DFT results

amorphous In-Zn mixed oxide with a molar In-to-Zn ratio of 5:1, In atom (bonded to 6 O; 2.69 Å from the defect) at an O vacancy holding one H (charge +1; as H on metal; the missing O was bonded to 4 In; nearest metals In at 2.2 Å, In at 2.3 Å, In at 2.5 Å, In at 2.7 Å and Zn at 2.9 Å) / HSE06 on r²SCAN geometries (remark: such values missed their lab check, which had only other elements; a learned potential made the glass; the sign means little, as η is near 1) / nuclear quadrupole interaction constant C_Q(¹¹⁵In) 129 MHz
single-atom B adsorbate on the mixed Al+Co termination of CoAl(110) / optB88-vdW//rev-vdW-DF2 (remark: the same calculation in rev-vdW-DF2 missed its lab check) / reaction energy of formation from gaseous BH3 and gaseous H2 -0.86 eV
trifluoroacetylacetone (enol) adsorbed on bare W(110), adsorbed as the whole molecule, 0.88 per square nanometre / r²SCAN+rVV10 in VASP (remark: this method missed its lab check) / adsorption energy, negative when adsorption is favourable -3.40 eV
RuAl [Pm-3m], freestanding (100) thin film (t = 0.75 nm), 5-layer slab, Al-terminated on both sides / r²SCAN / N(E_F) 0.173 states/(eV atom)
Si32P4O74 model of phosphosilicate glass with one phosphorus atom per eight silicon atoms, reaction Si-O + HCl → Si-Cl + H-O of one molecule with one Si-O bond, for the bond with the lowest-energy transition state found / r²SCAN+rVV10 (remark: barely checked against measurements; the glass is a bond-switching model; probably about 0.2 eV too low, to judge by coupled cluster on molecules) / ΔE‡ relative to the molecule's lowest minimum beside the bond 0.95 eV
gaseous AlHCl⁺, singlet, cation of: chlorohydridoaluminium / ωB97X-D3(BJ) / harm. freq. (mode 1/4, ascending) 402 cm^-1 / harm. freq. (mode 2/4, ascending) 402 cm^-1 / harm. freq. (mode 3/4, ascending) 652 cm^-1 / harm. freq. (mode 4/4, ascending) 2115 cm^-1
zinc-blende BP [F-43m], Hf on B's site, charge +1, Hf relaxed off the site, no free-carrier scattering, 1e20 defects/cm³ / PBEsol (partly with r²SCAN force constants) + T-matrix and Boltzmann transport (remark: the same calculation in r2SCAN missed its lab check on dopants that give free carriers; from a small supercell, whose images affect the defect strongly) / lattice thermal conductivity κ_L at 300 K in the mass-only approximation for defect scattering 124 W/m·K / LTC at 300 K with the defect modelled solely by changes in interatomic force constants 179 W/m·K
2H-WSe2 [P6_3/mmc], Sc_W center / r²SCAN+rVV10 / net atomic charge of Sc from Bader analysis, defect charge state -2 1.58 e / net atomic charge of Sc from Bader analysis, defect charge state -3 1.57 e
gas-phase dissociation InMe(SMe)⁺ → InMe⁺ + SMe / ωB97M-V//ωB97X-D3(BJ) (remark: not checked against measurements) / dissociation energy (T = 0 K) 2.64 eV
amorphous MoO3 with 4.1 OH per nm² (a model of molybdenum's native oxide), trichloro(cyclopentadienyl)hafnium adsorbed, 1.46 nm² cell, gas at 10 Pa / transition-state theory on HSE06-D3(BJ)//r²SCAN+rVV10 (remark: not checked against measurements; one patch of a glass that a learned potential made) / log10 of the equilibrium fractional coverage of the molecular (non-dissociated) precursor state at 250 °C, ignoring its reactions -6.7
Ir [Fm-3m], freestanding (100) thin film (t = 0.77 nm), slab of 4 atomic layers, ordered O adlayer (6.7 atoms/nm²) on the top surface, 300 K, transport along [011] / PBEsol on rescaled r²SCAN geometries (remark: not checked against measurements) / ballistic conductance per unit width G/W 13.1 G₀/nm / G_ballistic/A 1.32 ×10¹⁵ S/m² / specific ballistic conductance (G/A) divided by its bulk value 0.647 / bulk-normalized conductivity (CRTA, same τ as bulk) 0.381 / ballistic conductance relative to the clean film along the same crystal direction 0.589
vapor-phase conversion of Rh(CH2CHCH2)(CO)2 into RhH(CH2CHCH2)I(CO)2 via HI oxidative addition / r²SCAN-D4//ωB97X-D3(BJ) (remark: the same calculation in ωB97M-V missed its lab check on transition metals' reaction enthalpies; the path may end in a higher isomer of the product) / H(products) − H(reactants) at 298 K -63.9 kJ/mol
pristine Co(0001), reaction Hf(NMe2)4 → C8H23HfN4* + H* (by C-H scission; Hf(NMe2)4 = tetrakis(dimethylamido)hafnium) at a full inhibitor layer of aniline (bound by aniline → C6H6N* + ½ H2; 2.0 per nm²), 1.47 nm² supercell / optB88-vdW//r²SCAN+rVV10 (remark: not checked against measurements; an unconfirmed saddle; the inhibitors move aside, over an unknown barrier) / E_TS − E(separated reactants) -0.62 eV / activation energy E_a referenced to the adsorbed state 0.67 eV
α-quartz SiO2 [P3221], P on Si's site, net spin 1 μB at charge 0 and 0 μB at charge -1, in a metastable form at charge 0 / r²SCAN (remark: one charge is never the lowest (negative U); one vibration describes it poorly; such barriers missed their lab check, and real ones can be far lower) / height of the crossing point above the initial-state minimum in the configuration coordinate diagram, electron capture at q = 0 0.02 eV / Marcus barrier height for electron trapping at the defect with charge 0 0.04 eV / classical hole-capture energy barrier from the crossing of the configuration-coordinate curves, initial charge -1 0.93 eV / Marcus activation energy for hole capture by the defect in charge state -1 0.28 eV
polar-face SiO2/4H-SiC interface model 4, Si vacancy (charge -2; spin moment 2 μB; 3.9 Å into the 4H-SiC from the interface at the C face (000-1) of 4H-SiC; nearest its centre are C at 2.0 Å, C at 2.1 Å and C at 2.1 Å) in a stack / PBEsol on HSE06 geometries (remark: atoms' shifts narrowly missed their lab check; one small model of the interface) / initial-state shift in the 1s binding energy of one carbon atom caused by the defect centered 2.0 Å away -1.81 eV / defect-induced initial-state C 1s binding-energy shift for one atom 2.1 Å from the defect center (3rd highest value among 3 site types at that distance) -1.86 eV / initial-state contribution to the defect-induced C 1s binding-energy shift ΔE_B of an individual atom 2.1 Å from the defect center (algebraically 2nd highest of 3 distinct shifts at that distance) -0.85 eV / initial-state contribution to the defect-induced C 1s binding-energy shift ΔE_B of an individual atom 2.1 Å from the defect center (algebraically largest of 3 distinct shifts at that distance) -0.79 eV / defect-induced Si 2p core-level binding energy shift (initial-state approximation, mean of 4 atoms at 3.0 Å from the defect centre, lower-valued of 2 groups there) -1.05 eV / initial-state Si 2p BE shift due to the defect for the atom with the higher of 2 distinct values 3.0 Å from its center -0.92 eV
amorphous InGaZnO_x (In/Ga/Zn molar ratio 3/1/2), O atom (bonded to 2 In and 1 Ga; 2.56 Å from the defect) at an O vacancy holding two H (charge +2; as one H on metal and a hydroxyl; the missing O was bonded to 2 In, 1 Ga and 1 Zn; nearest metals In at 2.0 Å, In at 2.2 Å, Ga at 2.2 Å, Zn at 2.9 Å and Ga at 3.4 Å) / r²SCAN (remark: not checked against measurements; a learned potential made the glass; without the cell's charged background, about 0.2 eV higher per unit of positive charge; with the core hole its sign may differ) / O 1s binding energy shift in the initial-state approximation, relative to the O mean in the pristine film 0.52 eV / initial-state ΔBE(O 1s) vs. the same atom without the defect 0.30 eV
amorphous In-Ga-Zn oxide (In:Ga:Zn = 1:3:6), O atom (neighbours Ga at 1.89 Å (which has 4 O), Ga at 1.91 Å (4 O), Zn at 2.06 Å (5 O), Zn at 2.11 Å (4 O)), defect-free, quenched sample 1 / LAK ΔSCF on r²SCAN geometries (remark: not checked against measurements; a learned potential made the glass) / O 1s core-level shift (CLS) from the mean O binding energy in the pristine film 0.58 eV
Mo(CH2CHCH2)3(CH2CHCH)/Mo(110) / rev-vdW-DF2 (remark: this method missed its lab check) / formation energy relative to Mo(s), CH4(g) and H2(g) 7.30 eV
cubic diamond (C), substitutional Mn dopant, charge state +1, 2 unpaired electrons / r²SCAN / direction-independent on-site spring constant k of manganese 36.9 eV/Å²
amorphous Al2O3 with 7.2 OH/nm², reaction O-H* + SiH2Cl2 → O-SiH2Cl* + HCl, surface cell area 1.11 nm², p = 10 Pa / transition-state theory on ωB97M-V//r²SCAN+rVV10 (remark: r2SCAN+rVV10 missed its lab check on sticking probabilities; includes a surface proton's move; one patch of a glass that a learned potential made; other bonds change too; the saddle covers only part of the step; the slab has a lower form) / log10 of the net turnover frequency in s⁻¹ at 150 °C, neglecting competing reactions 4.4 / log10 of the net turnover frequency in s⁻¹ at 250 °C, neglecting competing reactions 4.4 / log10 of the net turnover frequency in s⁻¹ at 350 °C, neglecting competing reactions 4.3 / log10 of the net turnover frequency in s⁻¹ at 450 °C, neglecting competing reactions 4.3
gas-phase dissociation Ni(CO)2(py) → Ni(CO)(py) + CO, py: pyridine / B2GP-PLYP-D3(BJ)//ωB97X-D3(BJ) (remark: not checked against measurements) / bond dissociation energy D_0 1.42 eV
S on the Si site at the Σ11 (113)[1-10] symmetric tilt grain boundary in fluorite CoSi2, lowest-energy site, one solute atom per 0.94 nm² / r²SCAN / distance from the S solute to the nearest Co atom 2.15 angstrom / distance from the S solute to the nearest Si atom 2.17 angstrom / QTAIM charge of the S solute -1.05 e / atomic volume of the S solute (Voronoi) 13.4 Å3
gaseous NiCl2(SMe2) / ωB97M-V//PBE0-D3(BJ) / E(BS singlet) − E(triplet) 44.6 kJ/mol
interstitial molecular N2 in amorphous In-Ga-Zn-O with In:Ga:Zn of 1:3:2, site: beside a void, form at q = 0: N2 molecule, metal bonds: none on either N, E_C − E_F = 0 eV, reference: N2(g) / HISS (remark: a learned potential made the glass; not checked against measurements; without dispersion; one site in one model) / E_form, charge state 0 1.45 eV